Compound  Symmetry  Functional  Remark  ΔH_mix relative to LiMgH3 (R3c) and LiZnH3 (R3c) [meV per atom]
ordered LiMg0.5Zn0.5H3  R3  HISS  doubtful: the cell and its end members may not have kept one structure  23.17